crystal, symmetry, case, theory, result
AgPbBr3, Pm, -1.2% equibiaxial strain in (001), PBEsol, "strain energy 0.777 meV atom⁻¹; average in-plane normal stress (+ tensile, − compressive) -0.359 GPa"
GaAl3N4, P-43m, -1.5% equibiaxial strain in (111), r2SCAN, "strain energy 8.185 meV atom⁻¹; average in-plane normal stress (+ tensile, − compressive) -8.098 GPa"
In4SbPBi2, I-4, +2% biaxial strain in the (001) plane, r²SCAN+rVV10, "strain energy 4.739 meV atom⁻¹; average in-plane normal stress (+ tensile, − compressive) 1.108 GPa"
ZrTi2Pt3Si3, P3m1, -2% equibiaxial strain in (0001), SCAN+rVV10, "strain energy 15.01 meV atom⁻¹; average in-plane normal stress (+ tensile, − compressive) -6.835 GPa"
Al3InSe4, Pm-3m, uniaxial strain ε = +1.6% along [110], r2SCAN, strain energy 1.090 meV atom⁻¹; uniaxial stress σ (positive in tension) 0.879 GPa
ZnTe (zinc telluride), -, "(001) biaxial strain, ε∥ = -1.5%, ε⊥ = 0", mBEEF, "strain energy 1.742 meV atom⁻¹; average in-plane normal stress (+ tensile, − compressive) -1.171 GPa"
Cs2SeI4, I4/mmm, "(001) biaxial strain, ε∥ = +2.4%, ε⊥ = 0", r²SCAN+D3(BJ), "strain energy 3.313 meV atom⁻¹; average in-plane normal stress (+ tensile, − compressive) 0.411 GPa"
HfSn4S6Se4, P3m1, -0.75% equibiaxial strain in (0001), r²SCAN+D3(BJ)-ATM, "strain energy 1.315 meV atom⁻¹; average in-plane normal stress (+ tensile, − compressive) -1.173 GPa"
K2TaNbO6, Imm2, "(010) biaxial strain, ε∥ = +2%, ε⊥ = 0", MACE-MPA-0 (machine-learned potential), "strain energy 6.332 meV atom⁻¹; average in-plane normal stress (+ tensile, − compressive) 3.448 GPa"
TiSi2C3, P3m1, +0.5% equibiaxial strain in (10-10), PBEsol, "strain energy 0.736 meV atom⁻¹; average in-plane normal stress (+ tensile, − compressive) 2.174 GPa"
chalcopyrite CdGeP2, I-42d, -2% biaxial strain in the (110) plane, r2SCAN, "strain energy 8.143 meV atom⁻¹; average in-plane normal stress (+ tensile, − compressive) -2.936 GPa"
GaAl3N2P2, P3m1, +1.5% equibiaxial strain in (0001), PBEsol, "strain energy 4.307 meV atom⁻¹; average in-plane normal stress (+ tensile, − compressive) 2.917 GPa"